Within r²SCAN, Mn2CrSrF8 (Cmmm, no. 65) (remark: not the ground state) is found to have a lattice constant a of 7.010 Å, a lattice constant b of 7.389 Å, a lattice constant c of 6.769 Å, a density of 3.803 g/cm³, a mean distance to the nearest neighbour of 2.101 Å and a shortest distance between two atoms of 2.013 Å.
A 2D sheet of zirconium tetrafluoride (Ccce, no. 68) (number of layers: 3) was studied in r²SCAN+D3(BJ), where its calculated smallest direct gap equals 6.279 eV.
The (110) surface of IrCoGe2 (Fm-3m) (6.3 Å film) was studied in HSE06, where its density of states within about 0.2 eV of the Fermi level equals 0.405 states/eV per atom, its spin polarisation near the Fermi level equals -2.96 % and its largest spin moment on one atom equals 1.818 μB.
A substitutional Pd impurity at the Si site (PdSi) (site 1 of 4) in 8H-silicon carbide (P6_3mc, no. 186) (12.5% Pd doping) was studied in TASK (remark: doubtful), where its net spin moment of the cell equals 0.423 μB and its largest spin moment on one atom equals 0.124 μB.